{"compound": "net reaction MoCl4(gas) + 4 BH3(gas) → Mo(solid) + 4 BH2Cl(gas) + 2 H2(gas)", "method": "ωB97M(2) with measured sublimation enthalpies", "remark": "the same calculation in ωB97M-V missed its lab check", "reaction enthalpy at 298 K [eV]": -3.90}
{"compound": "the reaction Ta(CH3O)5(g) + 4 [AlCl3]2(g) + 7 H2(g) → Al3Ta(s) + 5 Al(CH3O)Cl2(g) + 14 HCl(g)", "method": "CCSD(T) with measured sublimation enthalpies and rev-vdW-DF2's formation energy of the solid", "reaction enthalpy at 298 K [eV]": 18.13}
{"compound": "reaction Ti(CH3)2Cp2(g) + 7/2 [AlCl3]2(g) + 17/2 H2(g) → Al3Ti(s) + 2 AlCp(g) + 2 Al(CH3)Cl2(g) + 17 HCl(g)", "method": "ωB97M(2) with measured sublimation enthalpies and rev-vdW-DF2's formation energy of the solid", "remark": "the same calculation in ωB97M-V missed its lab check", "reaction enthalpy at 298 K [eV]": 23.19}
{"compound": "reaction Rh(C2H4)2(acac)(g) + 3/2 N2H4(g) → Rh(s) + 2 C2H4(g) + 3 HCN(g) + 2 CO(g) + 5 H2(g)", "system": "acac: acetylacetonate", "method": "ωB97M(2) with measured sublimation enthalpies", "remark": "the same calculation in ωB97M-V missed its lab check", "reaction enthalpy at 298 K [eV]": 4.39}
{"compound": "the reaction MoCl4(g) + 12 SiHCl3(g) → MoSi2(s) + 10 SiCl4(g) + 6 H2(g)", "method": "ωB97M-V with measured sublimation enthalpies and rev-vdW-DF2's formation energy of the solid", "remark": "this method missed its lab check", "reaction enthalpy at 298 K [eV]": -5.07}
{"compound": "reaction 3 Rh(acac)(CO)2(g) + 4/3 Si3H8(g) → Rh3Si4(s) + 3 CH3CCH(g) + 3 CH2CO(g) + 6 CO(g) + 23/6 H2(g) + 3 H2O(g)", "system": "acac: acetylacetonate", "method": "ωB97M-V with measured sublimation enthalpies and rev-vdW-DF2's formation energy of the solid", "remark": "this method missed its lab check", "reaction enthalpy at 298 K [eV]": 2.95}
{"compound": "reaction Ir(C2H4)2(acac)(g) + 1/6 Zn(C2H5)2(g) → Ir(s) + 1/6 Zn(g) + 2 C2H4(g) + 11/6 C2H2(g) + 2 CO(g) + 5/2 H2(g)", "system": "acac: acetylacetonate", "method": "ωB97M(2) with measured sublimation enthalpies", "remark": "the same calculation in ωB97M-V missed its lab check", "reaction enthalpy at 298 K [eV]": 6.61}
{"compound": "conversion of gas-phase Ni(PF3)4 to solid elemental nickel and 4 equiv of PF3 gas", "method": "ωB97M-V with measured sublimation enthalpies", "remark": "this method missed its lab check", "reaction enthalpy at 298 K [eV]": 1.01}